DFT results

At the DFT-r2SCAN level, Y4AsS3 (Pm-3m) shows a bulk modulus K of 94 GPa. According to DFT-r2SCAN, Ca3LaIn2 (Pmc21) has a Drude plasma energy ħΩ_p of 1.78 eV, a Fermi velocity vF (rms) of 2.22 ×10⁵ m/s, a ρλ of 37.5 ×10⁻¹⁶ Ω m², a minimum plasma frequency of 1.65 eV, a largest intraband plasma frequency of 1.91 eV and a product of resistivity and electron mean free path along the most favourable axis of 31.8 ×10⁻¹⁶ Ω m². According to DFT-r2SCAN, Zr6Rh16Si7 (Fm-3m, no. 225) has a Rh–Si nearest-neighbor distance of 2.44 angstrom and a Zr–Rh nearest-neighbor distance of 2.79 angstrom. At the DFT-r2SCAN level, AlRuF6 (R-3) shows an EFG Vzz (Al) of -0.172 ×10²¹ V/m², an electric field gradient asymmetry η at the aluminum nucleus of 0.00, an abs(CQ) for Al of 0.610 MHz, a highest Al NQR frequency of 0.183 MHz, an EFG Vzz (Ru) of 20.3 ×10²¹ V/m² and an electric field gradient asymmetry η at the ruthenium nucleus of 0.00. According to DFT-r2SCAN, ScMg2Zn3 (P4/mmm, no. 123) has a Mg–Zn nearest-neighbor distance of 2.82 angstrom and a Sc–Zn nearest-neighbor distance of 2.88 angstrom. According to DFT-r2SCAN, orthorhombic MnCoGe has a shear modulus G of 64.5 GPa, an elastic modulus (E) of 170 GPa, a Poisson's ratio σ of 0.31, a ρ_calc of 7.96 g/cm3, a K of 146 GPa and a universal elastic anisotropy index of 0.30. At the DFT-HSE06 level, Y3In3ZrSe8 (R-3m, no. 166) shows a theoretical bandgap energy of 0.51 eV. According to DFT-r2SCAN, Y6GaAs2Se3 (C2/m, no. 12) has a reflectance at 450 nm of 29 %, a reflectance at 550 nm of 26 %, a reflectance at 633 nm of 29 % and a reflectance at 650 nm of 30 %.